Simulation summary

Compound, Space group, System, Theory, Remark, Formation energy E_f [eV]
La₂NiPtO₆, C2/m, "point defect Pt_La⁰, 30-atom cell, from the pure elements", r²SCAN+rVV10, not the ground state; doubtful: it includes the strain energy of another functional's geometry, 10.25
Sc4PdNi2Ag, R-3m, "neutral Ni vacancy, 32-atom cell, from the pure elements", HSE, doubtful: it includes the strain energy of another functional's geometry, 1.39
In₃Al₂N₃As₂, Cm, "point defect V_In⁰ (site 2 of 3), 30-atom cell, from the pure elements", PET-OMat-S (machine-learned potential), -, 3.16
Mn₅FeNi₄, P4/m, "point defect Mn_Ni⁰, 30-atom cell, from the pure elements", r²SCAN, -, 1.10
Ge₁₀Si₅C, P1, "point defect V_Ge⁰ (site 5 of 10), 32-atom cell, from the pure elements", r²SCAN+D3(BJ), -, 2.64
In₂Al₅P₂As₅, Cm, "point defect P_As⁰ (site 3 of 5), 42-atom cell, from the pure elements", GGA-PBEsol, -, -0.19
ordered Zr₀.₂₅Ti₀.₇₅Fe, P4/mmm, "point defect Zr_Fe⁰, 32-atom cell, from the pure elements", r²SCAN+rVV10, -, 2.96
Sr₂Pd₃AlSi₄, P4̄m2, "point defect Si_Pd⁰ (5-fold site), 30-atom cell, from the pure elements", r²SCAN, -, 0.99
ordered InP₀.₆₂₅As₀.₃₇₅, P3m1, "point defect V_As⁰ (site 2 of 3), 48-atom cell, from the pure elements", MACE-MPA-0 (machine-learned potential), -, 1.95
Ca5InSi2, Fmmm, "neutral Si interstitial, 32-atom cell, from the pure elements", GGA-PBEsol, -, 0.36
Li₃SrNb₄O₁₂, Im3̄, "point defect V_O⁰, 40-atom cell, from the pure elements", SevenNet-0 (machine-learned potential), -, 5.58
ordered Sn₀.₅Ge₀.₂₅Si₀.₂₅, Pm, "point defect V_Sn⁰ (site 3 of 6), 24-atom cell, from the pure elements", PET-OMat-S (machine-learned potential), -, 1.45
ZrIr₇, Fm3̄m, "point defect Hᵢ⁰, 32-atom cell, Ir-rich", GGA-PBEsol, -, 0.51
Ag2CuAlSe4, I-4, "neutral Se-on-Ag antisite (site 1 of 2), 32-atom cell, from the pure elements", HSE, doubtful: it includes the strain energy of another functional's geometry, 0.66
ordered Cd₀.₇₅Hg₀.₂₅S, P1, "point defect V_S⁰ (site 1 of 8), 32-atom cell, from the pure elements", LDA, doubtful: it includes the strain energy of another functional's geometry, 2.91
Mg₂MnRh₃, P4/mmm, "point defect V_Mg⁰, 24-atom cell, from the pure elements", PET-OMat-S (machine-learned potential), -, 3.02
Sc₄InGeC₂, P6̄m2, "point defect Sc_Ge⁰, 32-atom cell, from the pure elements", r²SCAN, doubtful, 1.76
Nb₃MoCo₈, Cm, "point defect Nb_Co⁰ (site 6 of 6), 36-atom cell, from the pure elements", LDA, doubtful: it includes the strain energy of another functional's geometry, 0.23
ScBiS₂, P1, "point defect V_S⁰ (site 4 of 4), 32-atom cell, from the pure elements", r²SCAN, doubtful: a reported test of magnetic order or of stability may not show what is said of it, 3.22
LaCu2O4, I41/a, "neutral La vacancy, 28-atom cell, from the pure elements", BEEF-vdW, doubtful: it includes the strain energy of another functional's geometry, 10.49
RuNi₃Si₄, R3, "point defect Oᵢ⁰, 32-atom cell, from the pure elements", r²SCAN, -, -0.66
Ti₃Ir₂CuGaAl₂, Amm2, "point defect Ga_Al⁰, 27-atom cell, from the pure elements", LDA, doubtful: it includes the strain energy of another functional's geometry, 0.12
Sn₂Si₄C₃Ge₃, P1, "point defect V_C⁰ (next to 3 Si), 24-atom cell, from the pure elements", r²SCAN, -, -1.02
LaRuCoB₂, I4̄m2, "point defect La_Co⁰, 25-atom cell, from the pure elements", HSE, doubtful: it includes the strain energy of another functional's geometry, 5.42